Calculated properties

According to r²SCAN+rVV10, the band of the O-H stretch of weakly hydrogen-bonded OH bonded to Si (the lower in wavenumber of 2 such; 2 modes per cell) at the reacting site before the step O-H* + HfCl4 → O-HfCl3* + HCl on α-cristobalite SiO2(101) slab bearing 4.9 single silanols (≡Si-OH) per square nanometer of surface (slab model with a cell area of 1.6 nm²) (remark: not checked against measurements) has an infrared intensity per cell for polarization perpendicular to the surface of 37 km/mol.